Computed values

Mn as a dilute alloying solute in B35 CoSn was studied in DFT (r2SCAN) (remark: it replaces Co; with a chemical potential of 0.0 eV for the replaced atom), where its solution enthalpy referenced to the pure solute element equals -0.26 eV.

Within DFT (r2SCAN), the aluminum–fluorine complex (Al_Ga–F_i) in α-gallium nitride (remark: Al_Ga–F_i can rearrange into a lower defect; F_i can rearrange into a lower defect) is found to have an E_b for Al_Ga^× + F_i^• -> (Al_Ga–F_i)^• (energy released on pairing) of 0.29 eV and an E_b for Al_Ga^× + F_i′ -> (Al_Ga–F_i)′ (energy released on pairing) of 0.32 eV.